Computed values

HSE06-D3(BJ)//r²SCAN+rVV10 run on amorphous MoO3 with 4.1 OH/nm² (model of the native oxide on Mo), reaction SiMe3(NMe2) → SiMe3* + NMe2* (SiMe3(NMe2) = (dimethylamino)trimethylsilane), 1.46 nm² periodic slab model (remark: not checked against measurements; one patch of a glass that a learned potential made) finished: reaction energy with the products still adsorbed, referenced to the separated reactants = -1.32 eV
optB88-vdW//rev-vdW-DF2 run on reaction TiCl* + H* → Ti* + HCl* on Si-terminated TiSi(210) (axes b < c < a) (remark: this method puts whole depositions too far uphill) finished: ΔE of reaction with adsorbates at infinite separation = 2.32 eV